First-principles data

[HSE12s] ScPd7Ge2, (100) surface slab, about 8 Å thick (on the ordered crystal's own axes), with Pt for the outermost Pd: calculated E_gap = 0.00 eV
[r²SCAN] MgRhNiIn (space group F-43m, no. 216), (110)-oriented surface, 8.8 Å film: ⟨d_NN⟩ = 2.625 Å, extent of the slab's atomic coordinates along the surface normal = 7.019 Å, smallest interatomic separation = 2.529 Å
[GGA-PBEsol] FePtCu2 (space group I-4m2), Ag substituting for Pt, 1 in 8: DOS within ~0.4 eV of E_F = 0.723 states/eV per atom, spin polarization near the Fermi level = -57.60 %, cell spin magnetic moment = 26.3 μB, largest on-site spin moment = 2.936 μB
[r²SCAN] SrPd2Al (space group P63/mmc, no. 194), (10-10)-oriented surface, 7.5 Å film: ⟨d_NN⟩ = 2.680 Å, extent of the slab's atomic coordinates along the surface normal = 6.206 Å, smallest interatomic separation = 2.520 Å
[r²SCAN] BaMgLa2O5 (space group Immm, no. 71), strontium dopant on a barium site, 1 in 5 (remark: doubtful: the result may have an error that comes from the set-up or the analysis): mean dopant–neighbour distance over the 10 closest atoms = 3.015 Å
[HSE] WMo2VSe8 (space group P3m1, no. 156), tantalum dopant on a molybdenum site (site 2 of 2), 1 in 6: cell spin magnetic moment = 2.765 μB, largest on-site spin moment = 1.256 μB
[WC] NaAg2Tl3S6 (space group C2/m, no. 12): calculated E_gap = 0.00 eV
[r²SCAN] Ti3Pd5 (space group P4/mmm, no. 123), indium dopant on a titanium site (next to 9 Pd and 5 Ti), 8.33% In: DOS within ~0.4 eV of E_F = 0.615 states/eV per atom